First-principles data

| formula | symmetry | system | method | remark | net moment [μB per atom] |
|---|---|---|---|---|---|
| tetragonal Pt4Co4Ga | I4/mmm | - | PBEsol | - | 0.87 |
| rutile-type nickel difluoride | - | - | PBEsol | - | 0.00 |
| rhombohedral NiCr2SnO6 | R3 | - | BEEF-vdW | - | 0.40 |
| cubic AgTlVF6 | F-43m | -4.5% (111) biaxial strain | r²SCAN | - | 0.11 |
| monoclinic LiFeI4 | P2/m | - | LDA | - | 0.71 |
| CaTiF5 | Immm | - | HSE06 | not the ground state | 0.00 |
| alpha-nickel(II) molybdate | C2/m | +2.4% (100) biaxial strain | r²SCAN | - | 0.33 |
| hexagonal PrPtPdAl | P6_3mc | - | r2SCAN+SOC | - | 0.59 |
| orthorhombic RuCo3Ni | Imm2 | - | PBEsol | - | 0.00 |
| cubic Laves phase uranium dialuminide | - | uniaxial strain ε = +2.4% along [001] | HSE06 | - | 1.08 |
| tetragonal FeSbO4 (ferric antimonate) | I4_1md | under biaxial strain of +2.4% in the (001) plane, other dimensions fixed | r2SCAN+rVV10 | - | 0.00 |
| AgFeSnSe4 | Imma | - | HSE06 | - | 0.14 |
| tetragonal Co6PtPd | P4/mmm | uniaxial strain ε = +2.4% along [110] | LDA | - | 1.40 |
| tetragonal MnRu5Ga4 | P4/mmm | - | optB86b-vdW | - | 0.22 |
| Li2MoF6 | P312 | -0.5% biaxial strain in the (0001) plane | rSCAN | - | 0.22 |
| orthorhombic Hf3Cr2In3 | Immm | FM | r²SCAN | - | 0.64 |
| tetragonal Mn5Ir4 | I4/mmm | under an applied pressure of 3 GPa | vdW-DF-cx | not the ground state; doubtful | 0.77 |
| trigonal RuTi2O6 | P312 | keeping the TaTi2O6 lattice | HSE06 | - | 0.22 |
| Cr4TiC5 | R-3m | - | HSE06 | - | 0.77 |
| monoclinic ordered RuCoSi0.75Ge0.25 | Pm | - | HSE06 | - | 0.56 |
| HfFeSb | P63mc | - | HSE06 | - | 0.60 |
| RbIrF6 | R-3m | on the lattice of KIrF6 | r²SCAN | - | 0.25 |
| tetragonal NbMoF6 | P4/mmm | - | r²SCAN | - | 0.12 |
| tetragonal Nd2FeCoO6 | P4/mmm | under an applied pressure of 15 GPa | PBEsol | - | 0.94 |
| tetragonal CsRb2MnO4 | I-4 | - | mBJ | - | 0.25 |
| rhombohedral MnPb3O8 | R-3m | - | HSE06 | - | 0.25 |
| orthorhombic Mn3CuPtNi7 | Pmmm | - | PBEsol | - | 1.12 |
| monoclinic Ru4Ag2CuNi5 | Cm | Cm atomic arrangement with 22% mixed pairs | PBEsol | - | 0.22 |
| orthorhombic IrCo2Cu2Al | Imm2 | under an applied pressure of 6 GPa | HSE06 | - | 0.78 |
| monoclinic Fe2CoPd3 | P2/m | - | r2SCAN+rVV10 | - | 1.59 |
| orthorhombic MgVO3 | Cmcm | under biaxial strain of -3% in the (010) plane, other dimensions fixed | PBEsol | - | 0.20 |
| cubic HfMnAuRh | F-43m | keeping the HfMnIrRh lattice | r²SCAN | - | 1.15 |